With HSE, we obtain for wurtzite MgTe in P63mc (-1.5% uniaxial strain along [11-20]) an average strain perpendicular to the loading direction of 0.493 %.
With r²SCAN, we obtain for TiSi3NbC5 in P3m1, trigonal (uniaxially strained by -0.5% along [0001]) an average strain perpendicular to the loading direction of 0.115 %.
Calculations on Cu2CdGeTe4 in I-42m (-1% uniaxial strain along [001]) with r²SCAN yield an average strain perpendicular to the loading direction of 0.387 %.
With r²SCAN, we obtain for trigonal BaSi2 in P-3m1, trigonal (uniaxially strained by +1.6% along [11-20]) an average strain perpendicular to the loading direction of -0.431 %.
With r2SCAN+D3(BJ), we obtain for MoWNbS6 in P3m1, trigonal (uniaxially strained by -1.5% along [11-20]) an average strain perpendicular to the loading direction of 0.327 %.
With GGA-PBEsol, we obtain for CrMn2GeS6 in R3, rhombohedral (uniaxially strained by +3% along [0001]) an average strain perpendicular to the loading direction of -0.872 %.
With GGA-PBEsol, we obtain for PuF3 in P6_3/mmc, hexagonal (uniaxially strained by +2.4% along [11-20]) an average strain perpendicular to the loading direction of -0.712 %.
With HSE06+D3, we obtain for Li2TeCl6 in P-31m, trigonal (uniaxially strained by +4.5% along [1-100]) an average strain perpendicular to the loading direction of -0.958 %.
With r²SCAN, we obtain for δ-WN in P-6m2 (+4.5% uniaxial strain along [0001]) an average strain perpendicular to the loading direction of -1.292 %.
With r²SCAN, we obtain for Sr3Ge2O7 in I4/mmm, tetragonal (uniaxially strained by +1.5% along [110]) an average strain perpendicular to the loading direction of -0.285 %.
Calculations on Al3Cr in I4/mmm, tetragonal (uniaxially strained by +2% along [001]) with GGA-PBEsol (remark: not the ground state) yield an average strain perpendicular to the loading direction of -0.418 %.
With HSE, we obtain for SnPb4S3Se2 in I4/mmm, tetragonal (uniaxially strained by +2% along [110]) an average strain perpendicular to the loading direction of -0.191 %.
Calculations on Co3Y in R-3m, rhombohedral (uniaxially strained by +0.8% along [0001]) with GGA-PBEsol yield an average strain perpendicular to the loading direction of -0.269 %.
With r²SCAN, we obtain for Mn3Nb2Ti in P4/mmm, tetragonal (uniaxially strained by +1.2% along [001]) an average strain perpendicular to the loading direction of -0.243 %.
With r2SCAN+D3(BJ), we obtain for Ti2Se3Te in P-6m2, hexagonal (uniaxially strained by +2.4% along [0001]) an average strain perpendicular to the loading direction of -0.253 %.
With r²SCAN, we obtain for GaNi3 in I4/mmm, tetragonal (uniaxially strained by -1.5% along [110]) an average strain perpendicular to the loading direction of 0.578 %.
Calculations on Ti3Cu4 in I4/mmm (-0.75% uniaxial strain along [110]) with GGA-PBEsol yield an average strain perpendicular to the loading direction of 0.186 %.
Calculations on HfO in P-62m, hexagonal (uniaxially strained by -1% along [11-20]) with r²SCAN yield an average strain perpendicular to the loading direction of 0.236 %.
Calculations on InPtSi in P4/nmm, tetragonal (uniaxially strained by +1.5% along [110]) with r²SCAN yield an average strain perpendicular to the loading direction of -0.610 %.
Calculations on Nb2AlC MAX phase in P63/mmc (+3.6% uniaxial strain along [11-20]) with r²SCAN yield an average strain perpendicular to the loading direction of -0.953 %.
Calculations on RhLiZnGa in Pm (+0.75% uniaxial strain along [001]) with r²SCAN yield an average strain perpendicular to the loading direction of -0.173 %.
Calculations on ZnCd3SSe3 in P3m1, trigonal (uniaxially strained by -0.75% along [1-100]) with HSE yield an average strain perpendicular to the loading direction of 0.250 %.
With GGA-PBEsol, we obtain for LuLaO3 in P3m1, trigonal (uniaxially strained by +1.5% along [11-20]) an average strain perpendicular to the loading direction of -0.634 %.
Calculations on HfFeNi6 in P4/mmm (+2% uniaxial strain along [001]) with GGA-PBEsol yield an average strain perpendicular to the loading direction of -0.715 %.